Calculated properties

Compound  Symmetry  System  Method  Remark  Result
V3GaN  Cmcm  (130) surface  PET-MAD, on structures that it relaxed and DFT didn't  on (130), nearest to V  MLIP activation barrier Ea for N2 dissociation from the gas phase at MLIP-optimized geometries 0.12 eV; dissociation barrier of adsorbed N2 (MLIP, on MLIP-relaxed structures) 0.87 eV; MLIP transition-state energy for N2 dissociation on MLIP-relaxed structures 0.12 eV; dissociative adsorption energy of N2 with fragments on neighboring sites, relaxed and evaluated with a machine-learned potential -2.41 eV
La3PdAg2In3  P-62m  (11-21) surface  PET-MAD, on structures that it relaxed and DFT didn't  on the LaAg side of (11−21), with the saddle 0.36 eV below the gas  MLIP activation barrier Ea for N2 dissociation from the gas phase at MLIP-optimized geometries 0.00 eV
(010)-oriented orthorhombic PbRu2Th2 surface  Cmmm  -  PET-MAD, on structures that it relaxed and DFT didn't  on the Th side of (010), nearest to Ru  MLIP activation barrier Ea for N2 dissociation from the gas phase at MLIP-optimized geometries 0.10 eV; dissociation barrier of adsorbed N2 (MLIP, on MLIP-relaxed structures) 0.88 eV; MLIP transition-state energy for N2 dissociation on MLIP-relaxed structures 0.10 eV; dissociative adsorption energy of N2 with fragments on neighboring sites, relaxed and evaluated with a machine-learned potential -1.48 eV
(110)-oriented CsCl-type OsTi surface  -  -  PET-MAD, on structures that it relaxed and DFT didn't  on (110), with the saddle 0.59 eV below the gas  MLIP activation barrier Ea for N2 dissociation from the gas phase at MLIP-optimized geometries 0.00 eV
TiMoRu2As2  P21/m  (100) surface  PET-MAD, on structures that it relaxed and DFT didn't  on (100), nearest to Mo  MLIP activation barrier Ea for N2 dissociation from the gas phase at MLIP-optimized geometries 2.32 eV; dissociation barrier of adsorbed N2 (MLIP, on MLIP-relaxed structures) 2.87 eV; MLIP transition-state energy for N2 dissociation on MLIP-relaxed structures 2.32 eV; dissociative adsorption energy of N2 with fragments on neighboring sites, relaxed and evaluated with a machine-learned potential 1.15 eV
(10-1)-oriented monoclinic RhTcNb2As2 surface  P21/m  -  PET-MAD (on structures that it relaxed, not DFT)  -  MLIP activation barrier Ea for N2 dissociation from the gas phase at MLIP-optimized geometries 0.58 eV; dissociation barrier of adsorbed N2 (MLIP, on MLIP-relaxed structures) 1.53 eV